First-principles data

Compound	Symmetry	Theory	Remark	Energy of mixing from NbPO5 and TaPO5 in the P4/nmm structure [meV/atom]
TaNbP2O10	P4mm	B3LYP	doubtful: it includes the strain energy of another functional's geometry	1.348